DFT results

When monoclinic OsBi24Te23Se24 [Cm, No. 8] is calculated with r2SCAN+rVV10, the energy of formation is -0.23 eV per atom.

When rhombohedral Th3AsN3 [R3m, No. 160] is calculated with r²SCAN, the volume is 19.6 Å³ per atom.

When cubic Nb3Ir intermetallic [Pm-3n, No. 223] is calculated with r2SCAN+rVV10, the energy of formation is -0.48 eV per atom.

When alpha-trigermanium tetranitride is calculated with HSE06, the theoretical least direct gap is 3.91 eV.

We ran PBEsol on TiW2Re [Immm] and found that its bulk modulus is 282 GPa.

When orthorhombic zirconium gallium carbide (Zr3GaC) [Cmcm, No. 63] is calculated with r²SCAN, the energy of formation is -0.78 eV per atom.

When hexagonal Ti3SiN2 [P63/mmc, No. 194] is calculated with PBEsol, the density is 4.98 g/cm³, the energy above competing phases is 12 meV/atom and the states at Fermi level is 0.38 per eV per atom.

We ran r²SCAN on a (10-12)-oriented surface of hexagonal CaGa2 intermetallic [P63/mmc, No. 194] and found that its surface energy is 0.94 J/m².

We ran r²SCAN on a (-111)-oriented surface of triclinic yttrium silver scandium selenide (Y15Ag16ScSe32) [P1, No. 1] and found that its surface energy is 0.56 J/m².

We ran r2SCAN+rVV10 on orthorhombic calcium gallium arsenide (Ca5Ga2As6) [Pbam, No. 55] and found that its elongation of the equilibrium shape is 1.09, its flatness of the equilibrium shape is 1.101, its share of the equilibrium shape on its main form of face is 36 %, its mean surface energy of the equilibrium shape is 0.94 J/m², its formation energy of a 5 nm particle is -0.962 eV per atom and its sphericity of the equilibrium shape is 0.93.

We ran r²SCAN on cubic zirconium zinc oxide (Zr4Zn2O) [Fd-3m, No. 227] and found that its volume is 17.2 Å³ per atom.

We ran r²SCAN on a (111)-oriented surface of cubic MgPt3 intermetallic [Pm-3m, No. 221] and found that its surface energy is 1.60 J/m².

When Sr2Rh3Sn [R-3m] is calculated with r²SCAN, the energy of the cheapest swap of two unlike atoms is 0.89 eV.

When NiSi3P4 [I-42m] is calculated with r2SCAN+rVV10, the shear modulus is 70 GPa and the Young's modulus is 176 GPa.

We ran r2SCAN+rVV10 on a (150)-oriented surface of orthorhombic LaGe (lanthanum monogermanide) [Cmcm, No. 63] and found that its work function is 2.87 eV.

We ran r2SCAN+rVV10 on a neutral Te vacancy defect in tetragonal silver mercury tin telluride (Ag2HgSnTe4) [I-4, No. 82] (Te-rich) and found that its defect formation energy is 1.42 eV.

When a (210)-oriented surface of orthorhombic neodymium rhodium germanide (NdRhGe) [Pnma, No. 62] (slab: large) is calculated with r²SCAN, the adsorption energy of H2O by r2SCAN is -1.06 eV, the adsorption energy of NH3 by r2SCAN is -0.96 eV and the adsorption energy of H2O less that of NH3 by r2SCAN is -0.10 eV.

We ran r²SCAN on cubic WBiBaKO6(210) [F-43m, No. 216] and found that its ionization potential is 4.53 eV.

When monoclinic AlCuTeSe(010) [Cc, No. 9] (atoms: as cut) is calculated with r2SCAN+rVV10, the semilocal ionisation energy is 4.87 eV and the semilocal electron affinity is 3.14 eV.

We ran r²SCAN on a (100)-oriented surface of cubic yttrium zinc sulfide (Y2ZnS4) [Fd-3m, No. 227] and found that its ionization potential is 5.84 eV.

When cubic Fe2Pd intermetallic [Fd-3m, No. 227] is calculated with r²SCAN, the density is 9.25 g/cm³, the energy above competing phases is 73 meV/atom, the cohesive energy is 4.49 eV/atom and the states at Fermi level is 0.48 per eV per atom.

We ran r2SCANh on tetragonal Sn7HfMg16Ge8P32 [I-4, No. 82] and found that its theoretical band gap is 2.09 eV.

We ran HSE06 on rhombohedral LiNO3 (lithium nitrate) [R-3c, No. 167] and found that its theoretical least direct gap is 5.67 eV, its density is 2.36 g/cm³ and its energy above competing phases is -219 meV/atom. As measured, LiNO3 (R-3c) has a density of 2.38 g/cm³ (given as specific gravity).

When rhombohedral cesium silver aluminum fluoride (Cs2AgAl3F12) [R-3m, No. 166] is calculated with G₀W₀@r2SCAN, the theoretical band gap by G0W0 is 7.97 eV.